rhombohedral NaLi₅O₆ [R32, rhombohedral] by HSE06 (remark: doubtful: the cell and its end members may not have kept one structure) => ΔH_mix relative to LiO (P6̄m2) and NaO (P6̄m2) 57.56 meV/atom